Computed values

SnPbGe2 (Pmc21), (001) plane strained biaxially by -0.8% by DFT-HSE06 -> atomic volume 29.8 Å^3/atom
LiAgTe (Cmme) by r²SCAN-L -> atomic volume 27.0 Å^3/atom